Calculated properties

We ran r2SCAN with half a core hole on an O atom (neighbours Ga at 1.89 Å (which has 5 O), Ga at 2.07 Å (5 O), In at 2.09 Å (5 O), In at 2.22 Å (6 O); 3.97 Å from the defect) at an O vacancy (charge +2; the missing O was bonded to 2 In and 1 Ga; nearest metals Ga at 2.1 Å, In at 2.4 Å, In at 2.7 Å, Ga at 3.0 Å and Ga at 3.4 Å) in amorphous oxide of In and Ga in the atomic ratio 1:2 (remark: such values missed their lab check; a learned potential made the glass) and found that its shift of the onset of the O K-edge absorption (relative to the same atom without the defect) is 0.34 eV and its shift of the centroid of the O K-edge absorption (relative to the same atom without the defect) is 0.47 eV.
We ran r2SCAN with half a core hole on an O atom (neighbours Ga at 1.83 Å (which has 5 O), Ga at 1.93 Å (6 O), Zn at 2.10 Å (4 O), Ga at 2.12 Å (5 O); 3.88 Å from the defect) at an O vacancy (charge +2; the missing O was bonded to 1 In, 1 Ga and 1 Zn; nearest metals Zn at 2.2 Å, In at 2.4 Å, Ga at 2.7 Å, Ga at 3.2 Å and Ga at 3.8 Å) in a-InGaZnO (In:Ga:Zn = 1:4:1) (remark: such values missed their lab check; a learned potential made the glass) and found that its shift of the onset of the O K-edge absorption (relative to the same atom without the defect) is 0.24 eV and its shift of the centroid of the O K-edge absorption (relative to the same atom without the defect) is 0.23 eV.
We ran LAK with a full core hole on r2SCAN geometries on an O atom (of a hydroxyl; neighbours Zn at 1.98 Å (which has 4 O), In at 2.10 Å (5 O); H at 0.973 Å; 0.97 Å from the defect) at interstitial H (charge +1; as a hydroxyl; nearest metals Zn at 2.4 Å, In at 2.6 Å, In at 2.7 Å, In at 2.8 Å and In at 3.4 Å) in a-InGaZnO (In:Ga:Zn = 3:1:1) (remark: such values missed their lab check; a learned potential made the glass) and found that its shift of the onset of the O K-edge absorption (relative to the same atom without the defect) is 2.31 eV and its shift of the centroid of the O K-edge absorption (relative to the same atom without the defect) is 0.86 eV.
When the O atom (of those within 4 Å) whose 1s level changes most at an O vacancy (charge 0) in amorphous In-Zn oxide (In:Zn = 5:1) is calculated with LAK with a full core hole on r2SCAN geometries (remark: such values missed their lab check; a learned potential made the glass; most sites may ionize in a larger cell; some sites aren't minima in HSE06; some sites include a lasting rearrangement of the glass), the shift of the onset of the O K-edge absorption (relative to the same atom without the defect, highest of 21 sites) is 0.06 eV, the scatter (1σ) of the shift of the onset of the O K-edge absorption (over 21 sites) is 0.17 eV, the shift of the onset of the O K-edge absorption (relative to the same atom without the defect, mean over the 3 sites where it's bonded to 2 In and 2 Zn) is -0.11 eV, the shift of the onset of the O K-edge absorption (relative to the same atom without the defect, mean over the 4 sites where it's bonded to 3 In) is -0.22 eV, the shift of the onset of the O K-edge absorption (relative to the same atom without the defect, mean over the 8 sites where it's bonded to 3 In and 1 Zn) is -0.22 eV and the shift of the onset of the O K-edge absorption (relative to the same atom without the defect, mean over the 4 sites where it's bonded to 4 In) is -0.37 eV.